alpha-quartz SiO2 (P3_221), Na_i-Sn_Si, charge state 0, total spin 1/2, approximate point group C1
functional: PBEsol on HSE06 geometries
total spin population on the Na atoms: 0.00 electrons
total spin population on the O atoms: 0.53 electrons
total spin population on the Si atoms: 0.01 electrons
total spin population on the Sn atoms: 0.46 electrons